monoclinic hafnium oxide [P21/c], Re(Hf) center, N↑ − N↓ equivalent to 2 μB at q = +1 and 3 μB at q = 0
functional: r²SCAN
remark: a lower electronic state was found; the host also self-traps holes; such barriers missed their lab check, and real ones can be far lower
Marcus activation energy for hole capture by the defect in charge state 0: 0.16 eV